Calculated properties

Sn2CdHgSr4 (R-3m)
functional: r2SCAN meta-GGA
calculated density: 5.70 g/cm3
energy above the convex hull of competing phases: 10 meV per atom
cohesion energy: 2.58 eV per atom

Sn2CaCl6 (P3)
functional: optB86b-vdW
calculated density: 3.42 g/cm3

Sr(OH)F·2H2O (Pmc2_1)
functional: r2SCAN+rVV10
calculated density: 2.78 g/cm3
cohesion energy: 4.06 eV per atom

TlCu2Se2 (I4/mmm)
functional: r2SCAN+rVV10
calculated density: 7.86 g/cm3
energy above the convex hull of competing phases: -48 meV per atom
cohesion energy: 3.52 eV per atom
DOS(E_F): 0.43 per eV per atom

MnAgF3 (R3m)
functional: r2SCAN+U
calculated density: 4.80 g/cm3
energy above the convex hull of competing phases: 129 meV per atom

NbGaLu2O6 (P2_1/c)
functional: r2SCAN meta-GGA
calculated density: 7.51 g/cm3
energy above the convex hull of competing phases: 267 meV per atom
cohesion energy: 6.43 eV per atom

Na2Ge3O6 (R-3)
functional: r2SCAN meta-GGA
calculated density: 4.61 g/cm3
energy above the convex hull of competing phases: 87 meV per atom
cohesion energy: 4.54 eV per atom

rhodium sesquioxide (Rh2O3) (R-3m)
functional: r2SCAN meta-GGA
calculated density: 7.60 g/cm3
energy above the convex hull of competing phases: 252 meV per atom
cohesion energy: 4.52 eV per atom
expt.: Rh2O3 (hexagonal, R-3c): density 8.2 g/cm³ (298 K)

K2Mn3V2O10H2 (C2/m)
functional: r2SCAN+U
calculated density: 3.48 g/cm3

Fe4HfLu (F-43m)
functional: r2SCAN meta-GGA
calculated density: 10.65 g/cm3
energy above the convex hull of competing phases: -2 meV per atom
cohesion energy: 5.05 eV per atom
DOS(E_F): 0.27 per eV per atom

V6SnSi (Pm-3)
functional: GGA-PBE
calculated density: 6.64 g/cm3
energy above the convex hull of competing phases: 25 meV per atom
cohesion energy: 5.24 eV per atom
DOS(E_F): 1.67 per eV per atom

Na2ZnS2 (Ibam)
functional: r2SCAN meta-GGA
calculated density: 2.79 g/cm3
energy above the convex hull of competing phases: 10 meV per atom
cohesion energy: 3.08 eV per atom